Zr4SnSe5Te5 (P3m1), neutral Se vacancy (site 2 of 5), 45-atom cell, from the pure elements | rVV10 | defect formation energy 2.98 eV
Y3MoC3 (#63), neutral Y_Mo, 28-atom host supercell, chemical potentials taken from the elemental phases | PBEsol | defect formation energy 2.44 eV
Mg3Zn5Se4Te4 (#6), neutral Va_Te (site 1 of 4), 32-atom host supercell, chemical potentials taken from the elemental phases | r²SCAN | defect formation energy 3.33 eV
MgRh2Si (#123), neutral Rh_Si, 32-atom host supercell, chemical potentials taken from the elemental phases | PET-OMat-S (machine-learned potential) | defect formation energy 2.51 eV
InGa3Al4As8 (#5), neutral Va_Al (site 1 of 3), 32-atom host supercell, chemical potentials taken from the elemental phases | HSE06 (remark: doubtful: it includes the strain energy of another functional's geometry) | defect formation energy 4.60 eV
TaPd6Te (P4/mmm), neutral C interstitial, 32-atom cell, from the pure elements | MS0 (remark: doubtful: it includes the strain energy of another functional's geometry) | defect formation energy 2.50 eV
MgZr2In (#139), neutral N_i, 32-atom host supercell, chemical potentials taken from the elemental phases | r²SCAN+SOC | defect formation energy -2.63 eV
BiSO (I4/mmm), neutral Bi vacancy, 30-atom cell, from the pure elements | PBEsol (remark: doubtful) | defect formation energy 3.43 eV
Pb3CdSn3Te7 (#1), neutral Cd_Te (site 4 of 7), 28-atom host supercell, chemical potentials taken from the elemental phases | HSE06 (remark: doubtful: it includes the strain energy of another functional's geometry) | defect formation energy 2.27 eV
Ta3WTi2C6 (#2), neutral Va_Ti, 24-atom host supercell, chemical potentials taken from the elemental phases | PBEsol | defect formation energy 6.07 eV
InGa2Al2N5 (Imm2), neutral Ga vacancy, 30-atom cell, from the pure elements | r²SCAN+rVV10 | defect formation energy 7.51 eV
SrAg2Te2 (#139), neutral Va_Ag, 25-atom host supercell, chemical potentials taken from the elemental phases | SCAN+rVV10 | defect formation energy 0.54 eV